First-principles data

Calculations on MgLi2O2 [P-3m1] with DFT-HSE06 yield a calculated energy band gap of 6.84 eV.
Calculations on SnS2 [R-3m] with DD-r2SCANH with spin-orbit coupling yield a calculated energy band gap of 2.56 eV. Measurements on SnS2 (hexagonal, P-3m1) find a band gap of 2.3 eV.
Calculations on TlGaO2 [Ima2] with phonons at Γ and the response to a field (r2SCAN) yield a relative permittivity εr (static, AMSET input) of 21.5 and an effective polar optical phonon energy of 36 meV.
Calculations on Ga7Pt4Tb3 [C2/m] with DFT-r2SCAN yield a density of 11.36 g cm⁻³, a ΔE vs. competing phases of 20 meV atom⁻¹ and an electronic density of states at the Fermi level N(EF) of 0.44 per eV per atom.
With DFT-HSE06, we obtain for Cr3ScMg2Se8 [R-3m] a calculated smallest valence-to-conduction band separation at the same k-point of 2.19 eV and a calculated fundamental gap including spin–orbit effects of 1.74 eV.
Calculations on alpha-GeSe [Pnma] with r2SCAN's bands fitted to HSE06's (with spin-orbit coupling) yield a HSE06+SOC band gap of the bands used of 1.36 eV.
With perturbation theory (r2SCAN), we obtain for CdSiN2 [Pna21] an optical dielectric constant (AMSET input) of 5.3.
With DFT-r2SCAN, we obtain for GaSr4Si3 [Pmm2] a magnetic moment per atom of 0.00 μ_B/atom.
Calculations on BeB2C2 [Pmmn] with DFT-r2SCAN yield a formation energy of -0.14 eV per atom.
Calculations on the (110) surface of Ca3PbSe4 [Pm-3m] with r2SCAN+rVV10 yield a surface energy of 0.69 J/m2.
With DFT-r2SCAN, we obtain for LiH2PO3 [Pna21] a calculated smallest valence-to-conduction band separation at the same k-point of 7.77 eV.
Calculations on the (110) facet of Sn2Ho2O7 pyrochlore with DFT-r2SCAN yield a surface energy of 2.17 J/m2.
Calculations on NiRbAsO4 [R-3] with r2SCAN+U yield a magnetic moment per atom of 0.00 μ_B/atom.
With Boltzmann equation in r2SCAN, we obtain for Ba2GeSe [Cmcm] (remark: without scattering by electrons; metallic, and in good metals electrons carry most of the heat; the lattice part leaves out scattering by electrons, so may be too high) a ratio of maximum to minimum directional lattice thermal conductivity at 300 K from the Boltzmann transport equation with the r2SCAN functional of 3.07, a r2SCAN BTE phonon thermal conductivity κph in the direction of poorest heat conduction at 300 K of 1.29 W m⁻¹ K⁻¹ and a Tr(κL)/3 at 300 K from DFT (r2SCAN) and the Boltzmann transport equation of 3.04 W m⁻¹ K⁻¹.
Calculations on the (210) facet of In5CuTe8 [P-4] with r2SCAN+rVV10 yield a surface energy of 0.58 J/m2.
With r2SCAN+rVV10, we obtain for the (131) facet of Zn2Ni4Y3 [Amm2] (spin-paired calculation) a surface energy of 1.50 J/m2.